Within BLYP, Ruddlesden-Popper Sr2ZrO4 (-4.5% biaxial strain in the (001) plane) is found to have a calculated minimum direct energy gap of 3.744 eV.
Within PBE, ZrSi3C2Ge2 (Cmm2, No. 35) (at 5 GPa) is found to have a mean atomic volume of 15.7 Å3/atom.
Within HSE06@PBE, aragonite-type strontium carbonate is found to have a calculated minimum direct energy gap of 6.542 eV.
ordered Sn0.25Si0.75 (P3m1, No. 156) (+1.2% uniaxial strain along [1-100]) was studied in PBEsol (remark: without LO-TO splitting), where its top zone-centre optical mode equals 456 cm^-1.
Within r2SCAN, Ge3Si (P-4m2) (+2% uniaxial strain along [001], other dimensions held) is found to have an E(ε) − E(0) of 4.016 meV per atom and a uniaxial tensile stress (negative in compression) of 2.687 GPa.
Within GFN1-xTB (tight binding), SnSi4Ge5 (R3m) (+1.6% uniaxial strain along [0001]) is found to have a mean atomic volume of 24.2 Å3/atom.
GaNbSe2Te2 (P-6m2, No. 187) was studied in SCAN, where its calculated band-gap energy equals 0.00 eV.
HfSiC2 (R3m, No. 160) was studied in r2SCAN, where its mean atomic volume equals 13.1 Å3/atom.
Within PBE+U, LiNiIrO4 (P1, No. 1) is found to have a formation energy per atom of -1.37 eV atom⁻¹.
Fe2CoNi (P4/mmm, No. 123) (-1% biaxial strain in the (100) plane) was studied in TPSS, where its density of states within about 0.2 eV of the Fermi energy equals 1.118 states/eV per atom, its average vF equals 2.525 10⁵ m/s, its spin polarization around the Fermi energy equals -75.02 % and its highest spin moment of any atom equals 2.703 μ_B.
Within PBE, SrNaIn2 (Fm-3m, No. 225) (-0.8% uniaxial strain along [110]) (remark: without LO-TO splitting) is found to have a top zone-centre optical mode of 144 cm^-1.
A 2D form of MoS2 (molybdenum disulphide) (-0.8% uniaxial strain in its plane, at right angles to a shortest lattice vector) was studied in HSE06@PBE, where its calculated band-gap energy equals 2.43 eV.
LaSc6AlN8 (Pmm2, No. 25) was studied in PBE, where its density of states within about 0.4 eV of the Fermi energy equals 0.054 states/eV per atom.
ordered Ba0.5Sr0.5Bi2O6 (P2/m, No. 10) was studied in RPBE (remark: doubtful: it includes the strain energy of another functional's geometry), where its formation energy per atom equals -1.22 eV atom⁻¹.
Within r2SCAN, NaLi2Cr6O12 (P-3, No. 147) is found to have a highest spin moment of any atom of 2.590 μ_B.
Within PET-OMat-S+D3(BJ) (machine-learned potential), YIn2GaO6 (R3) (+2% uniaxial strain along [1-100], other dimensions held) is found to have an E(ε) − E(0) of 3.942 meV per atom and a uniaxial tensile stress (negative in compression) of 5.045 GPa.